Calculated properties

Na2SrP4O12 (#125) | r²SCAN | r.m.s. amplitude of thermal vibration of Na along the c-axis at T = 298 K 0.144 Å | root-mean-square displacement of sodium perpendicular to the c axis at 298 K 0.152 Å | r.m.s. amplitude of thermal vibration of Sr along the c-axis at T = 298 K 0.090 Å | root-mean-square displacement of strontium perpendicular to the c axis at 298 K 0.078 Å | r.m.s. amplitude of thermal vibration of P along the c-axis at T = 298 K 0.081 Å | root-mean-square displacement of phosphorus perpendicular to the c axis at 298 K 0.075 Å
CsCrV2O7 (#13) | r²SCAN+U | square root of the a-axis mean-square displacement of V at 298 K 0.077 Å | u_rms(V) along b at 298 K 0.070 Å | r.m.s. amplitude of thermal vibration of V along the c-axis at T = 298 K 0.068 Å | square root of the a-axis mean-square displacement of O at 298 K 0.095 Å | u_rms(O) along b at 298 K 0.084 Å | r.m.s. amplitude of thermal vibration of O along the c-axis at T = 298 K 0.087 Å
Li2GeF6 (#150) | r²SCAN | r.m.s. amplitude of thermal vibration of Li along the c-axis at T = 298 K 0.135 Å | root-mean-square displacement of lithium perpendicular to the c axis at 298 K 0.129 Å | r.m.s. amplitude of thermal vibration of Ge along the c-axis at T = 298 K 0.090 Å | root-mean-square displacement of germanium perpendicular to the c axis at 298 K 0.081 Å | r.m.s. amplitude of thermal vibration of F along the c-axis at T = 298 K 0.113 Å | root-mean-square displacement of fluorine perpendicular to the c axis at 298 K 0.107 Å
orthorhombic CsAlH4 | r²SCAN | square root of the a-axis mean-square displacement of H at 298 K 0.305 Å | u_rms(H) along b at 298 K 0.303 Å | r.m.s. amplitude of thermal vibration of H along the c-axis at T = 298 K 0.310 Å
Na3BeAlSi2O8 (P21212) | r²SCAN | square root of the a-axis mean-square displacement of Al at 298 K 0.068 Å | u_rms(Al) along b at 298 K 0.071 Å | r.m.s. amplitude of thermal vibration of Al along the c-axis at T = 298 K 0.074 Å | square root of the a-axis mean-square displacement of Si at 298 K 0.069 Å | u_rms(Si) along b at 298 K 0.068 Å | r.m.s. amplitude of thermal vibration of Si along the c-axis at T = 298 K 0.067 Å
SrGaAs (#62) | r²SCAN+rVV10 | square root of the a-axis mean-square displacement of As at 298 K 0.091 Å | u_rms(As) along b at 298 K 0.103 Å | r.m.s. amplitude of thermal vibration of As along the c-axis at T = 298 K 0.094 Å
Gd11Y5O24 (#5) | r²SCAN | square root of the a-axis mean-square displacement of Gd at 298 K 0.063 Å | u_rms(Gd) along b at 298 K 0.063 Å | r.m.s. amplitude of thermal vibration of Gd along the c-axis at T = 298 K 0.063 Å | square root of the a-axis mean-square displacement of Y at 298 K 0.065 Å | u_rms(Y) along b at 298 K 0.066 Å | r.m.s. amplitude of thermal vibration of Y along the c-axis at T = 298 K 0.066 Å
CsTiI3 (#15) | r²SCAN+U+rVV10 | square root of the a-axis mean-square displacement of Cs at 298 K 0.199 Å | u_rms(Cs) along b at 298 K 0.199 Å | r.m.s. amplitude of thermal vibration of Cs along the c-axis at T = 298 K 0.223 Å | square root of the a-axis mean-square displacement of Ti at 298 K 0.139 Å | u_rms(Ti) along b at 298 K 0.137 Å | r.m.s. amplitude of thermal vibration of Ti along the c-axis at T = 298 K 0.167 Å
Mg2TeO5 (#15) | r²SCAN | square root of the a-axis mean-square displacement of O at 298 K 0.078 Å | u_rms(O) along b at 298 K 0.071 Å | r.m.s. amplitude of thermal vibration of O along the c-axis at T = 298 K 0.079 Å
ScFe2Si2 (Pbcm) | r²SCAN | square root of the a-axis mean-square displacement of Sc at 298 K 0.063 Å | u_rms(Sc) along b at 298 K 0.069 Å | r.m.s. amplitude of thermal vibration of Sc along the c-axis at T = 298 K 0.063 Å | square root of the a-axis mean-square displacement of Fe at 298 K 0.061 Å | u_rms(Fe) along b at 298 K 0.057 Å | r.m.s. amplitude of thermal vibration of Fe along the c-axis at T = 298 K 0.060 Å
CoAuS2 (P63/mmc) | r²SCAN | r.m.s. amplitude of thermal vibration of Co along the c-axis at T = 298 K 0.057 Å | root-mean-square displacement of cobalt perpendicular to the c axis at 298 K 0.064 Å | r.m.s. amplitude of thermal vibration of Au along the c-axis at T = 298 K 0.062 Å | root-mean-square displacement of gold perpendicular to the c axis at 298 K 0.126 Å | r.m.s. amplitude of thermal vibration of S along the c-axis at T = 298 K 0.059 Å | root-mean-square displacement of sulfur perpendicular to the c axis at 298 K 0.071 Å
CdAlSbTe (R3m) | r²SCAN+rVV10 | r.m.s. amplitude of thermal vibration of Cd along the c-axis at T = 298 K 0.128 Å | root-mean-square displacement of cadmium perpendicular to the c axis at 298 K 0.154 Å | r.m.s. amplitude of thermal vibration of Al along the c-axis at T = 298 K 0.117 Å | root-mean-square displacement of aluminum perpendicular to the c axis at 298 K 0.112 Å | r.m.s. amplitude of thermal vibration of Sb along the c-axis at T = 298 K 0.113 Å | root-mean-square displacement of antimony perpendicular to the c axis at 298 K 0.105 Å
ZnAl4O7 (C2/c) | r²SCAN | square root of the a-axis mean-square displacement of Zn at 298 K 0.079 Å | u_rms(Zn) along b at 298 K 0.097 Å | r.m.s. amplitude of thermal vibration of Zn along the c-axis at T = 298 K 0.073 Å | square root of the a-axis mean-square displacement of Al at 298 K 0.069 Å | u_rms(Al) along b at 298 K 0.070 Å | r.m.s. amplitude of thermal vibration of Al along the c-axis at T = 298 K 0.071 Å
CaBiRuO6 (#163) | r²SCAN | r.m.s. amplitude of thermal vibration of O along the c-axis at T = 298 K 0.096 Å | root-mean-square displacement of oxygen perpendicular to the c axis at 298 K 0.089 Å
layered LiRhO2 (#166) | r²SCAN | r.m.s. amplitude of thermal vibration of Li along the c-axis at T = 298 K 0.117 Å | root-mean-square displacement of lithium perpendicular to the c axis at 298 K 0.157 Å | r.m.s. amplitude of thermal vibration of Rh along the c-axis at T = 298 K 0.069 Å | root-mean-square displacement of rhodium perpendicular to the c axis at 298 K 0.054 Å | r.m.s. amplitude of thermal vibration of O along the c-axis at T = 298 K 0.081 Å | root-mean-square displacement of oxygen perpendicular to the c axis at 298 K 0.074 Å
La2InGaO6 (P21/c) | r²SCAN | square root of the a-axis mean-square displacement of Ga at 298 K 0.062 Å | u_rms(Ga) along b at 298 K 0.063 Å | r.m.s. amplitude of thermal vibration of Ga along the c-axis at T = 298 K 0.061 Å | square root of the a-axis mean-square displacement of O at 298 K 0.083 Å | u_rms(O) along b at 298 K 0.086 Å | r.m.s. amplitude of thermal vibration of O along the c-axis at T = 298 K 0.084 Å